crystal; space group; system; functional; calculated band gap [eV]
CoNi3Al4; Im-3m; +1% biaxial strain in the (001) plane; GGA-PBEsol; 0.0